DFT results

Calculations on PH3 adsorbed on bare Ag(111) (coverage 0.87 per nm², intact) with r2SCAN+rVV10 yield a Bader charge on the adsorbate (net, positive for electron loss) of 0.14 e and a change in surface work function due to the adsorbate of -0.61 eV.
With DFT-r2SCAN, we obtain for α-Ga2O3 (R-3c) with W on 1.56% of the Ga sites (6.5×10²⁰ cm⁻³) (periodic array of neutral dopants, at the undoped r2SCAN lattice, no spin-orbit coupling) (remark: not checked against measurements) a CB group velocity divided by that of the pristine host, corrected for supercell folding and taken at the level one electron per impurity atom would reach of 0.99, a spectral weight retained by the unfolded CB at the energy that one electron per dopant would fill it to of 99 %, a site-projected CB weight on W (at the filling level for 1 electron/dopant) of 0.3 % and a conduction-band character from the original atom on the dopant site before substitution, at the one-electron-per-dopant Fermi level of 0.8 %.
Calculations on an In atom (bonded to 6 O at 2.12 to 2.26 Å) in a-In-Ga-O (cation ratio In:Ga = 3:1) (quenched structure 8, no defects) with LAK on r2SCAN geometries (remark: such values missed their lab check, which had only other elements; a learned potential made the glass) yield a nuclear quadrupole interaction constant C_Q(¹¹⁵In) of 155 MHz.
With DFT-HSE06, we obtain for Cu on Ce's site in cubic CeO2 (remark: less sure for a partly filled d or f shell; r2SCAN misplaces the host's 4f levels; the host's gap may be too narrow; this method missed its lab check) a trap level Et − Ev (2+/+) of 1.49 eV, a trap depth Ec − Et (2+/+) of 2.14 eV, a trap level Et − Ev (+/−) of 1.60 eV and a trap depth Ec − Et (+/−) of 2.02 eV.
With r2SCAN+rVV10 with HSE06 band edges + a hydrogenic model with r2SCAN's band mass, we obtain for a Li_i center in rhombohedral Bi2Te3 (R-3m) (remark: a lower state may be missing; spin-orbit coupling matters here, and is left out; this method missed its lab check) a trap level Et − Ev (+/0) of 0.84 eV and a trap depth Ec − Et (+/0) of 0.00 eV.
Calculations on the aqueous-phase reaction between H2O2 and GeH2F(SiH3) forming H2O and GeH2F(OSiH3) (pure water as a continuum only, non-dissociated solutes at 1 mol/L) with r2SCAN-D4/SMD//B3LYP-D4 (remark: checked against only a few measurements) yield a ΔG of reaction (25 °C) of -438.1 kJ mol⁻¹.
Calculations on the band of the Si-H stretch of SiH bonded to Ge and two Si (one mode per cell) at the reacting site after the step Br* + H* → HBr(g) (at two bonded surface atoms (Ge-Br and Ge-H)) on Si(110) slab with H atoms on the remaining surface sites (1.3 nm² surface cell) with r2SCAN+rVV10 (remark: the product may have lower forms) yield a harmonic vibrational wavenumber ν̃ of 2129 cm-1, a fundamental frequency in the Morse oscillator model of 2048 cm-1 and a vibrational wavenumber in the harmonic approximation with hydrogen exchanged for deuterium of 1531 cm-1.
With DFT-r2SCAN, we obtain for an unsupported 0.7-nm-thick nanosheet with (100) faces, made of orthorhombic Ru2Si (Pnma) (16 atomic layers thick, terminated on each side by Ru 0.18 Å above the next Si plane before relaxation, current in the [001] direction at 300 K) (remark: not checked against measurements; magnetic here, unlike the bulk, perhaps spuriously; functionals differ widely on its moments) a Sharvin conductance per width GSh/W at a Fermi-level offset of -0.2 eV of 3.34 G₀/nm, a Sharvin conductance per width GSh/W at a Fermi-level offset of -0.1 eV of 3.02 G₀/nm, a Sharvin conductance per width GSh/W at a Fermi-level offset of +0.1 eV of 3.16 G₀/nm and a Sharvin conductance per width GSh/W at a Fermi-level offset of +0.2 eV of 3.29 G₀/nm.
With rev-vdW-DF2, we obtain for cyclo[CCHCHCHCH] adsorbed on Si-terminated NiSi2(111) precovered with 5.2 CH3 per nm² (supercell area of 1.15 nm²) (remark: this method missed its lab check on clean surfaces) a formation energy w.r.t. CH4(g) + H2(g) of 6.08 eV and an adsorption energy difference from the bare surface (positive if weaker) of 0.53 eV.
Calculations on a bilayer of BiTeCl (Cl-Bi-Te from the bottom) on BiTeCl (Te-Bi-Cl from the bottom) in AbC AbC stacking (sites lettered from the bottom, anions in capitals) with DFT (LDA) (remark: not checked against measurements) yield a computed energy gap of 1.69 eV.
With PBE0-D3(BJ)//ωB97X-D3(BJ), we obtain for the gas-phase protolysis Sc(Me-amd)Cp2 + HCl → ScCp2Cl + HMe-amd (HMe-amd: N,N'-dimethylacetamidine, Me-amd: N,N'-dimethylacetamidinate) (remark: the same calculation in ωB97M-V missed its lab check on activation energies) a H(TS) − ΣH(isolated starting reactants) at 298 K for step 1 of 2 on the singlet path of -45.9 kJ mol⁻¹.
Calculations on the (La_Hf + V_O) complex in hafnon (HfSiO4) (charge +2, spin 1/2, about C1 symmetry, nucleus: O with 1 Si at 1.60 Å, 1 Hf at 2.13 Å and 1 La at 2.43 Å, 2.41 Å from the atom with the most spin) with DFT-HSE06 (remark: the defect's images may have set the spin's place) yield a site-projected net spin of p character (PAW sphere) of 0.082 electrons.